## YbPt(CO3)2 (P-1)
DFT (r2SCAN) results
net moment: 0.0 μB per atom

## IrNi2W (I-4m2)
DFT (r2SCAN) results
states at Fermi level with spin-orbit coupling: 0.59 per eV per atom
cohesive energy with spin-orbit coupling: 5.97 eV/atom

## Rb2Hg3Cl8 (C2/m)
r2SCAN+rVV10 results
electron density of states mass: 0.66 m_e
effective density of conduction states at 300 K: 1.4e+19 per cm³
distance to the next conduction band: 0.70 eV
hole mass: 3.5 m_e
hole density of states mass: 7.2 m_e
effective density of valence states at 300 K: 4.9e+20 per cm³

## RhPt5Cu2 (Pbam)
DFT (r2SCAN) results
energy of formation: -0.1 eV per atom

## Y4SiAs2Se (I-4m2)
DFT (r2SCAN) results
mean Bader charge (Y): 1.78 e
mean Bader charge (Si): -1.96 e
mean Bader charge (As): -1.84 e
mean Bader charge (Se): -1.48 e

## AgTl2KF8 (Pmmm)
DFT (r2SCAN) results
electrons per atom (filled shells, K 3p): 6.0
band centre from the valence band top (filled shells, K 3p): -10.89 eV
electrons per atom (filled shells, Tl 6s): 0.7
band centre from the valence band top (filled shells, Tl 6s): -6.49 eV
electrons per atom (filled shells, Tl 6p): 0.5
band centre from the valence band top (filled shells, Tl 6p): -4.48 eV

## C14H18Br2N2Pd (P-1)
r2SCAN with spin–orbit coupling results
r2SCAN gap with the coupling: 2.41 eV

## TaYbH7 (P21/m)
DFT (r2SCAN) results
mean Bader basin volume (Yb): 16.3 Å³
mean Bader basin volume (Ta): 11.4 Å³
mean Bader basin volume (H): 7.6 Å³

## RhNiMgSb (F-43m)
DFT (r2SCAN) results
interband ε2 (3 eV): 11
interband ε2 (5 eV): 6.2

## ZnCu4Y5 (P4/mmm)
DFT (r2SCAN) results
wavelength (dip in reflectance): 420 nm
reflectance (dip in reflectance): 33 %

## PtOsSc2 (Fm-3m)
DFT (r2SCAN) results
unscreened plasma energy of free electrons: 3.54 eV
lowest plasmon: 12.66 eV
plasmonic quality −ε1/ε2 at 633 nm: 0.66
sunlight absorbed by an opaque piece: 37 %
daylight through a 10 nm film: 40 %
mean interband ε2 from 800 to 2500 nm: 67

## CaTiSb(PO4)3 (R3c)
DFT (r2SCAN) results
electron density of states mass: 14 m_e
effective density of conduction states at 300 K: 1.3e+21 per cm³
distance to the next conduction band: 0.00 eV
hole mass: 13 m_e
hole density of states mass: 19 m_e
effective density of valence states at 300 K: 2.1e+21 per cm³

## AlCsPH (P63mc)
DFT (r2SCAN) results
field gradient Vzz (Cs): -16.1 ×10²¹ V/m²
field gradient's asymmetry (Cs): 0.00
quadrupole coupling size (Cs): 1.34 MHz
highest NQR line (Cs): 0.286 MHz
field gradient Vzz (Al): -0.59 ×10²¹ V/m²
field gradient's asymmetry (Al): 0.00

## HgEr (Pm-3m)
DFT (r2SCAN) results
unscreened plasma energy of free electrons: 5.08 eV
lowest plasmon: 7.46 eV
sunlight absorbed by an opaque piece: 44 %
daylight through a 10 nm film: 27 %
mean interband ε2 from 800 to 2500 nm: 15

## Ga2ZnCuCa (I-4m2)
DFT (r2SCAN) results
bulk modulus: 72 GPa

## Hf3Zr2Ni2 (C2/m)
DFT (r2SCAN) results
states at Fermi level with spin-orbit coupling: 0.81 per eV per atom
cohesive energy with spin-orbit coupling: 5.75 eV/atom

## TiRbBr5 (Imm2)
r2SCAN+rVV10 results
nearest neighbours (Ti–Br): 2.36 Å
nearest neighbours (Rb–Br): 3.38 Å

## LiKSbCl6 (P-31c)
r2SCAN+rVV10 results
magnetisation: 0.047 T

## Yb2Be2NiSi2O10 (P21/c)
r2SCAN+U results
quadrupole coupling size (Ni): 30.1 MHz
highest NQR line (Ni): 15.4 MHz
field gradient Vzz (Si): -2.37 ×10²¹ V/m²
field gradient's asymmetry (Si): 0.45

## ordered Na0.5Li0.5Br0.5Cl0.5 (P63mc)
r2SCAN+rVV10 results
energy of formation: -1.9 eV per atom

## Cu3Si (Cmmm)
DFT (r2SCAN) results
mean Bader charge (Cu): -0.01 e
mean Bader charge (Si): 0.04 e

## Pd3NiTiHf2As4 (Pm)
DFT (r2SCAN) results
volume: 17 Å³ per atom

## CoHf5As3 (Pnma)
DFT (r2SCAN) results
nearest neighbours (Co–As): 2.41 Å
nearest neighbours (Hf–Co): 2.52 Å
nearest neighbours (Hf–As): 2.72 Å

## CoIr2Al4 (R-3m)
DFT (r2SCAN) results
log moment slope with log volume: 2.90
hydrostatic bulk modulus: 173 GPa

## C12H12Cl4Cu2N6 (C2/c)
r2SCAN+rVV10 results
distance to the next valence band of its spin: 0.00 eV

## Ag2Cd3Cl8 (C2/m)
r2SCAN+rVV10 results
mean Bader charge (Ag): 0.58 e
mean Bader charge (Cd): 1.22 e
mean Bader charge (Cl): -0.60 e

## SnNi8Sc3 (R3m)
DFT (r2SCAN) results
states at the Fermi level per eV per atom of its element (Sc 3d): 0.56
states at the Fermi level per eV per atom of its element (Ni 3d): 0.73
states at the Fermi level per eV per atom of its element (Sn 5s): 0.061
states at the Fermi level per eV per atom of its element (Sn 5p): 0.64

## rock-salt TbP
DFT (r2SCAN) results
mean Bader basin volume (Tb): 16.7 Å³
mean Bader basin volume (P): 29.5 Å³

## Ga4PdIr3Y2 (P-4m2)
DFT (r2SCAN) results
volume: 18 Å³ per atom

## Al2Ni6Tm3 (Im-3m)
DFT (r2SCAN) results
volume: 15 Å³ per atom

## Ti5Te (Cmmm)
DFT (r2SCAN) results
remark: metallic, and in good metals electrons carry most of the heat
bulk over shear modulus: 2.70
longitudinal sound speed: 5.31 km/s
transverse sound speed: 2.64 km/s
mean sound speed: 2.97 km/s
Debye temperature: 338 K
minimum lattice thermal conductivity: 0.86 W/(m K)

## LaGeI (P-3m1)
r2SCAN+rVV10 results
nearest neighbours (Ge–Ge): 2.55 Å
nearest neighbours (La–Ge): 3.18 Å
nearest neighbours (La–I): 3.29 Å